amorphous InGaZnO4 with a low mass density of 5.53 g cm⁻³, Zn atom (bonded to 4 O; 3.29 Å from the defect) at an O vacancy holding two H (charge +2; as one H on metal and a hydroxyl; the missing O was bonded to 1 Ga and 2 Zn; nearest metals Ga at 2.1 Å, Zn at 2.2 Å, Zn at 2.5 Å, Zn at 3.3 Å and Ga at 3.9 Å) by r2SCAN (remark: such values missed their lab check; a learned potential made the glass) → ⁶⁷Zn quadrupolar coupling constant C_Q 29.3 MHz, EFG asymmetry parameter η 0.49